Computed values

Task: estimate the r2SCAN on r2SCAN+rVV10 geometries result for a free-standing (-111) film of 6 cation layers cut from monoclinic (P21/c) HfO2 (bare, doped with 2 Sm for Hf and 1 O vacancy per 44 Å² cell, dopants in the second cation layer) (remark: not checked against measurements).
Answer: solution energy (taking up bixbyite Sm2O3 and giving off monoclinic HfO2) 0.557 eV per Sm and vacuum-level step change ΔΔE_vac (doped minus undoped, dopant side minus opposite side) 0.03 eV